{"compound": "the reaction SiH2Cl2* → SiHCl2* + H* on Si-terminated TaSi2(10-12) precovered with 17.7 Ta per nm²", "system": "1.53 nm² cell", "method": "harmonic transition-state theory on rev-vdW-DF2", "remark": "this method missed its lab check on clean surfaces' barriers; the layer has a lower arrangement that the search missed; the barrier may be far too high, as the path may not begin at the reactant's lowest pose; the saddle is mainly another motion than the bond's breaking; further bonds break past the saddle", "log10 of the reaction probability per collision from the gas (300 °C)": 0.0}
{"compound": "wurtzite AlN", "space_group": "P63mc", "system": "Mg on Al's site next to interstitial H, charge +1, spin 1/2, about Cs symmetry, nucleus: N with 4 Al at 1.88 to 1.90 Å, 2.93 Å from the atom with the most spin", "method": "HSE", "principal ¹⁴N hyperfine value (smallest in size) [MHz]": -1.06, "principal ¹⁴N hyperfine value (middle in size) [MHz]": -1.09, "principal ¹⁴N hyperfine value (largest in size) [MHz]": 9.59, "core-polarization part of the isotropic ¹⁴N hyperfine coupling [MHz]": -3.45}
{"compound": "CuAu-type In0.5Ga0.5As", "system": "Si(In)-V(In) complex, In and Ga in alternate (001) planes (the real alloy is mostly random), charge -2, Cs symmetry, local vibrational mode: the 3rd highest of 3", "method": "RPBE at r2SCAN's lattice", "harmonic wavenumber (64-site cell, one k-point) [cm-1]": 336}
{"compound": "monoclinic HfO2(001) hydroxylated to 7.6 bridging OH/nm²", "system": "reaction O-H* + O-Ta(NMe2)4* → (O)2Ta(NMe2)3* + HNMe2 (later ligand exchange; following O-H* + Ta(NMe2)5 → O-Ta(NMe2)4* + HNMe2; the grafted Ta is bonded to two O and one OH of the surface), A_cell = 1.06 nm²", "method": "r2SCAN+rVV10", "remark": "other bonds change too", "zero-point correction to the reaction energy (to the separated products) [eV]": -0.07}
{"compound": "clean (111) surface of iridium", "system": "C atom (bonded to 3 H and C) of intact adsorbed (1,5-cyclooctadiene)(ethylcyclopentadienyl)iridium, surface coverage 0.63 nm⁻²", "method": "RPBE ΔSCF on r2SCAN+rVV10 geometries", "remark": "its lab check passed, but had no case like this; partly dissociated, with a bond stretched by over 18%; a charge-transfer final state, so the main line may lie higher", "core-level C 1s binding energy (from the Fermi level, calibrated to one measured line) [eV]": 284.70}
{"compound": "amorphous In-Ga-Zn-O (In:Ga:Zn = 1:3:2)", "system": "O atom (bonded to 1 In and 2 Ga at 1.89 to 2.10 Å), pristine, quenched model 8", "method": "LAK on r2SCAN geometries", "remark": "such values missed their lab check; a learned potential made the glass", "quadrupole coupling C_Q of ¹⁷O [MHz]": 2.72}
{"compound": "V_O near the interfaces of SiO2 on the two polar faces of 4H-SiC", "system": "3.5 Å into the amorphous SiO2 from interface 1, the Si face, (0001), of 4H-SiC against SiO2, total charge 0, reaction: Si-Si + NH3 → Si-NH2 + H-Si", "method": "RPBE", "remark": "one path at one site in one model; the bonds that change differ from those named; more than one step, with one saddle converged; not checked against measurements", "forward barrier [eV]": 3.81, "reverse barrier [eV]": 3.72}
{"compound": "a shorted capacitor of polar (Pca21) Hf0.5Zr0.5O2 (001) between RuAl(110) electrodes", "system": "8 cation planes thick, ordered alloy, CsCl-type RuAl strained to fit the film, abrupt single-domain model, polarization counted from cubic fluorite, with 1/2 O removed for each outermost cation at its top interface, polarized toward the top interface, at the interface that the polarization points away from", "method": "r2SCAN+rVV10", "remark": "not checked against measurements", "areal density of contacts from the film's Zr to the electrode's Ru [per nm²]": 6.3, "shortest length of contacts from the film's Zr to the electrode's Ru [Å]": 2.71, "mean length of contacts from the film's Zr to the electrode's Ru [Å]": 3.27, "areal density of contacts from the film's Hf to the electrode's Ru [per nm²]": 6.3, "shortest length of contacts from the film's Hf to the electrode's Ru [Å]": 2.76, "mean length of contacts from the film's Hf to the electrode's Ru [Å]": 3.32}
{"compound": "luzonite-type Ga0.75Al0.25As", "system": "Na(Al) defect, alloy with ordered site occupancies", "method": "HSE", "distance from the Na atom to its nearest neighbour, As (charge 0) [Å]": 2.71, "displacement of the Na atom from the lattice site (charge 0) [Å]": 0.46, "distance from the Na atom to its nearest neighbour, As (charge -1) [Å]": 2.65, "displacement of the Na atom from the lattice site (charge -1) [Å]": 0.39, "distance from the Na atom to its nearest neighbour, As (charge -2) [Å]": 2.60, "displacement of the Na atom from the lattice site (charge -2) [Å]": 0.02}
{"compound": "initially bare Si(100), with buckled dimers (p(2×2)), after adding 13.5 F per nm²", "system": "one impact of a neutral 15 eV Ar atom, incident along the normal, aimed at a point 0.1 Å from the highest Si atom, on a line that passes 1.30 Å from F 0.8 Å above the top and 1.50 Å from F 0.6 Å above the top, slab at 0 K, at the moment of the greatest force on the projectile", "method": "r²SCAN", "remark": "not checked against measurements; one trajectory, not a mean", "potential energy (relative to the slab at rest and the projectile far away) [eV]": 7.78}
{"compound": "reaction TiCpCl3* → Ti(cyclo[CCHCHCHCH])Cl3* + H* on Al-terminated Al3Ti(110) precovered with 8.6 Cl per nm²", "system": "slab cell with a surface area of 1.4 nm²", "method": "rev-vdW-DF2", "remark": "the surface itself rearranges; the layer rearranges into a higher form than its reference, and a lower one may exist; may include a further rebuilding of the surface; the layer is metastable", "C-H distance in the transition state (breaking bond) [Å]": 1.49, "magnitude of the transition state's imaginary frequency (rigid slab) [cm-1]": 1246, "net Bader charge on the adsorbate in the transition state [e]": -0.90, "zero-point correction to the forward barrier [eV]": -0.18}
{"compound": "adsorption system of WCl5 on hydroxylated Y2O3(111) (bixbyite), 3.1 bridging OH nm^-2", "system": "coverage 0.52 per nm², reacted: split into WCl4 (on O and Y) and Cl (on Y), 1 W-Cl bond opened", "method": "ωB97M-V//r2SCAN+rVV10", "remark": "not checked against measurements; other products may be lower", "reactive adsorption energy from the gas (negative if exothermic) [eV]": -5.15}
{"compound": "thermal ALD of Ni2Al3 on Al-terminated Ni2Al3(10-11) from Ni(CH2CHCH2)2, then Al(CH3)2Cl, then H2", "system": "doses: 10 Pa for 2 s then 100 Pa for 10 s then 100 Pa for 10 s, with 5 s purges", "method": "a mean-field microkinetic model on RPBE//rev-vdW-DF2 (worse than guessing on published processes)", "remark": "this model missed its lab check; growth from the precursor alone may be false; the precursor already loosens a ligand as it lands; the model has no sink for the precursor's carbon, so any that stays limits growth; the cycles deposit an excess of the co-reactant's metal, with solid C favoured; the co-reactant alone keeps depositing its own metal", "net Al growth per cycle (300 °C) [atoms/nm²]": 3.1, "net Ni growth per cycle (300 °C) [atoms/nm²]": 0.0065}
{"compound": "cubic gallium monoarsenide", "system": "C(As)-V(As) complex, charge +1, spin 1/2, about Cs symmetry, nucleus: Ga with 4 As at 2.45 to 2.48 Å, 4.0 Å from the atom with the most spin, mean of 2 alike", "method": "r2SCAN on HSE06 geometries", "remark": "this charge is never the stable one; the isotropic part lacks core polarization; in a test radical the isotropic part was over 25% off the all-electron value", "isotropic ⁶⁹Ga hyperfine coupling a [MHz]": 59.9, "axial ⁶⁹Ga hyperfine coupling b (A∥ = a + 2b) [MHz]": 3.96}
{"compound": "the gas-phase oxidative addition CuCp + CH3OH → CuH(CH3O)Cp", "method": "ωB97X-D3(BJ)", "activation entropy at 298 K and 1 bar (from separated reactants, singlet path) [J/(mol K)]": -141.9, "zero-point contribution to the activation enthalpy (from separated reactants, singlet path) [kJ/mol]": -8.3}
{"compound": "Cl-exchanged Ge(111):H (one H per top Ge atom) with 7.2 H per nm² converted to Cl", "system": "reaction H(surface) + 1/2 Cl2(g) → Cl(surface) + 1/2 H2(g), 1.25 nm² slab cell", "method": "RPBE//r2SCAN+rVV10", "remark": "r2SCAN+rVV10 missed its lab check on metals", "mean reaction energy (from zero up to this coverage) [eV]": -1.30}
{"compound": "zinc-blende gallium monophosphide", "system": "V(P)-H(i) complex, charge +2, C3v symmetry, local vibrational mode: the 2nd highest of 2, a bend or wag of H across its bond to Ga, 2-fold degenerate", "method": "r²SCAN", "share of the mode's kinetic energy (on the defect's H)": 0.93}
{"compound": "amorphous In-Ga mixed oxide with a molar In-to-Ga ratio of 1:5", "system": "O atom (bonded to 3 Ga; 3.54 Å from the defect) at an O vacancy (charge +2; the missing O was bonded to 3 Ga; nearest metals Ga at 1.8 Å, Ga at 1.9 Å, Ga at 3.3 Å, Ga at 3.5 Å and Ga at 3.6 Å)", "method": "LAK on r2SCAN geometries", "remark": "such values missed their lab check; a learned potential made the glass; includes a lasting rearrangement of the glass", "quadrupole coupling C_Q of ¹⁷O [MHz]": 4.66}
{"compound": "gas-phase dissociation Y(NEtMe)2(OH)⁻ → Y(NEtMe)2⁻ + OH", "method": "ωB97M-V//ωB97X-D3(BJ)", "remark": "not checked against measurements", "dissociation energy at 0 K [eV]": 5.01}
{"compound": "cation-deficient wurtzite AlN with 2.08% of cation sites vacant to compensate Zr on 6.25% of cation sites", "system": "(0001) epitaxial film, biaxial strain of -1%, alloy modelled by one Al44Zr3N48 SQS, spatially uniform P reversal passing through hexagonal BN-like layers", "method": "GGA-PBEsol", "remark": "the same calculation in r2SCAN+rVV10 missed its lab check; real films switch at far lower fields", "intrinsic coercive field from the path's steepest slope (forward) [MV/cm]": 31.5, "intrinsic coercive field from the path's steepest slope (backward) [MV/cm]": 31.6}
{"compound": "α-AlF3(01-12), six-coordinated site", "system": "reaction AlI3* → Al vacancy + AlI3(g) at a top Al atom (originally bonded to 6 F), 1.92 nm² slab cell", "method": "r2SCAN+rVV10", "remark": "not checked against measurements; a state may be metastable", "desorption energy of the etch product [eV]": 2.85}
{"compound": "α-quartz SiO2(10-10) with 7.6 × 10¹⁴ vicinal silanols cm⁻²", "system": "etch step (*O)2SiF2 + HF(g) + H2O(g) → (*O)SiF3 + *OH + H2O(g) (HF breaking the Si-O back bond, with H2O as the proton's relay; once the site has reacted with 1 HF), A_cell = 1.31 nm²", "method": "r2SCAN+rVV10", "change in the cell's outward dipole (after the step, with any gaseous product gone, from the surface before the step) [e Å]": -0.22}
{"compound": "non-crystalline In2O3", "system": "In atom (bonded to 6 O; 3.22 Å from the defect) at an O vacancy holding two H (charge 0; as two H on metals; the missing O was bonded to 3 In; nearest metals In at 2.2 Å, In at 2.3 Å, In at 2.4 Å, In at 3.2 Å and In at 3.2 Å)", "method": "HSE06 on r2SCAN geometries", "remark": "such values missed their lab check, which had only other elements; a learned potential made the glass", "quadrupole coupling C_Q of ¹¹⁵In [MHz]": 285}
{"compound": "amorphous In-Zn mixed oxide with a molar In-to-Zn ratio of 1:5", "system": "O atom (bonded to 1 In and 3 Zn at 1.96 to 2.35 Å), pristine, quenched model 6", "method": "LAK on r2SCAN geometries", "remark": "such values missed their lab check; a learned potential made the glass", "quadrupole coupling C_Q of ¹⁷O [MHz]": -1.49}